Calculations on orthorhombic Sr2LiCuP2 (Pmm2, #25) (superlattice period 2 + 2) with hybrid DFT (HSE06) yield a bulk modulus of 55 GPa. With HSE12s, we obtain for damiaoite (PtIn2) a bulk modulus of 107 GPa. With PET-MAD-S 1.6 (machine-learned potential), we obtain for cubic PtGeSe (P2_13, #198) a bulk modulus of 128 GPa. Calculations on CuPtCo2O4 (P2/c) (2 + 2 superlattice) with SevenNet-l3i5 (machine-learned potential) yield a bulk modulus of 98 GPa.